At the HSE06 ΔSCF level, an O atom (bonded to 3 Hf at 2.06 to 2.19 Å; 3.7 Å from the defect's centre; 1.9 Å into the amorphous HfO2 from the interface) at a Ge dangling bond (backed by three Ge) (charge 0; spin moment 1 μB; 0.4 Å into the Ge from the interface) in a stack of HfO₂ on (001) germanium (remark: atoms' shifts narrowly missed their lab check; one small model of the interface; the mean of any spin-split line; includes a wider rearrangement of the stack) shows a core-level shift (CLS) of O 1s from its mean binding energy inside the pristine (defect-free) amorphous HfO₂ of -0.65 eV.
According to DFT-r2SCAN, the point defect Feᵢ in bromellite (BeO) (remark: the guest may have taken a host atom's site) has a closest iron–oxygen distance, charge state +3 of 1.77 Å and a closest iron–oxygen distance, charge state +2 of 1.85 Å.
At the optB88-vdW on rev-vdW-DF2 geometries level, an ordered monolayer of the phosphonic acid C10H6F17O3P (R-PO(OH)2 → RPO3H* + ½ H2, R = 1H,1H,2H,2H-perfluorodecyl) on bare θ-TaN(0001), ending in Ta (3.36 molecules per nm², 1 per cell) (remark: not checked against measurements; the uncoated surface has a lower, rebuilt form; a packing that reacted further is lower, so the layer may not last) shows an energy change per molecule on reaction of the gas with the uncoated surface (negative if energy is released) of -4.05 eV.
According to r²SCAN ΔSCF on r²SCAN+rVV10 geometries, an Al atom (in CH3Al; bonded to C, and to 2 N and Ga of the surface) of reacted AlMe3 (split into CH3Al (on Ga and N) and 2 × CH3 (on Ga)) on pristine GaN (101̄0) facet (θ = 1.01 nm⁻²) (remark: not checked against measurements; other products may be lower) has an E_B(Al 2p3/2) − E_B(Al 2p3/2, Al bonded to 3 C in gaseous AlMe3) of -0.12 eV, an initial-state Al 2p3/2 chemical shift relative to Al bonded to 3 C in gaseous trimethylaluminum (AlMe3) of 1.74 eV and a final-state relaxation contribution to the Al 2p3/2 XPS shift relative to Al bonded to 3 C in the gas-phase AlMe3 molecule of -1.86 eV.
According to PBE0-D3(BJ)/SMD//B3LYP-D4, the NH₃-assisted aqueous reaction Si(OSiH₃)(NH₂)₂-NHSiH₃ + H2O (Si–N cleavage, Si oxynitride cluster model) (3 extra explicit H2O, [etchant] = 1 M, associative pathway) (remark: this method missed its lab check; in ωB97M-V/SMD it lies below a neighboring minimum, so is no barrier from that side) has a relative free energy of the second transition structure (H transfer) at 25 °C, with the sum of the isolated reactants set to zero of 38.1 kJ/mol, a Gibbs energy ΔG of transition state 3 (hydrogen transfer step) with respect to infinitely separated reactants at 25 °C of 33.8 kJ/mol and a free energy of the fifth transition state (hydrogen transfer) with respect to the isolated reactants at 25 °C of 32.7 kJ/mol.
At the transition-state theory on rev-vdW-DF2//r²SCAN+rVV10 level, the reaction (O)2GaMe* + H2O → (O)2Ga(OH)* + CH4 (co-reactant's ligand exchange; following O-H* + GaMe3 → O-GaMe2* + CH4 and then O-H* + O-GaMe2* → (O)2GaMe* + CH4; the grafted Ga is bonded to two O of the surface) on non-crystalline SiO₂ bearing 4.1 surface OH groups per nm² (simulation box cross-sectional area: 1.45 nm2) (remark: r2SCAN+rVV10 missed its lab check on barriers; one patch of a glass that a learned potential made) shows a log10 of the reaction rate per free site (s⁻¹) from the gas phase at 1 Torr and 200 °C of -4.4, a log10 of the reaction rate per free site (s⁻¹) from the gas phase at 1 Torr and 300 °C of -3.2, a log10 of the reaction rate per free site (s⁻¹) from the gas phase at 1 Torr and 400 °C of -2.3, a log10(k/s⁻¹) from the adsorbed state at 100 °C of -7.8, a log10(k/s⁻¹) from the adsorbed state at 200 °C of -3.4 and a log10(k/s⁻¹) from the adsorbed state at 300 °C of -0.5.
According to RPBE//rev-vdW-DF2, ZrCp2Cl adsorbed on Al-terminated D023-ZrAl3(110) (remark: the same calculation in rev-vdW-DF2 missed its lab check; some starts fell apart, so it may be short-lived) has a formation energy taking Zr(s), CH₄(g), HCl(g) and H₂(g) as the reference states of 9.48 eV.
At the LC-ωPBE-D3(BJ)/SMD//B3LYP-D4 level, Ge–O bond cleavage by HF in the germanium silicate cluster model GeF₃-OSi(OH)₃ in aqueous solution (3 extra explicit H2O, [etchant] = 1 M, associative pathway) (remark: this method missed its lab check; no saddle was found, so a constrained structure stands in for it) shows a ΔG_TS1 relative to the sum of the isolated reactants (Ge–O bond making, T = 25 °C) of 20.7 kJ/mol.
At the DFT-HSE06 level, N on O's site next to Zn on Sn's site in rutile SnO2 [P42/mnm] (charge 0, spin 1/2, about C1 symmetry, nucleus: Sn with 6 O at 2.00 to 2.09 Å, 4.67 Å from the atom with the most spin) (remark: the isotropic part lacks core polarization) shows a ¹¹⁹Sn isotropic hyperfine parameter of 17.0 MHz and an axial component b of the tin-119 hyperfine tensor (A∥ = A_iso + 2b) of -0.31 MHz.
According to PBE0-D3(BJ)/SMD//B3LYP-D4, the oxidation by aqueous H₂SO₅ of the Si–Si bond in silicon modeled as a SiH₂(OH)–SiH₃ cluster (3 additional explicit water molecules, 1 M preassociated etchant, stepwise oxidation) (remark: this method missed its lab check; the change with temperature is unreliable) has a log10 of the Eyring rate constant per bond (s⁻¹) at 80 °C and 1 M preassociated etchant of 0.9 and a log10 of the Eyring rate constant per bond (s⁻¹) at 130 °C and 1 M preassociated etchant of 1.3.
According to DFT-r2SCAN, a Zn atom (bonded to 4 O; to 5 O without the defect; 2.37 Å from the defect) at an O vacancy (charge +2; the missing O was bonded to 2 Ga and 2 Zn; nearest metals Ga at 2.2 Å, Zn at 2.4 Å, Ga at 2.4 Å, Zn at 2.7 Å and Zn at 2.8 Å) in amorphous Ga-Zn-O with Ga:Zn = 2:1 (remark: such values missed their lab check; a learned potential made the glass) has a ⁶⁷Zn quadrupole coupling C_Q (eQV_zz/h) of -30.0 MHz and a quadrupolar asymmetry parameter η_Q of 0.32.
At the HISS level, missing O atom near the interface of amorphous ZrO₂ with amorphous SiO₂ (distance to interface 2 = 4.0 Å, in a-ZrO₂, Zr coordination number 3) (remark: one site in one model; a nearby site is lower; a lower state of another sort isn't counted; a lower structure may be missing; the same calculation in HSE06 missed its lab check) shows a +2/+1 CTL referenced to the VBM of amorphous ZrO₂ of 3.51 eV.